Calculated properties

BaZn3Al4 [P4/mmm], Ga substituting for Al, 1 in 16; DFT-r2SCAN; a: 4.372 Å; c-axis lattice parameter: 8.453 Å; mean dopant–neighbour distance over the 9 closest atoms: 2.871 Å; lattice volume change on a per-atom basis: -0.046 %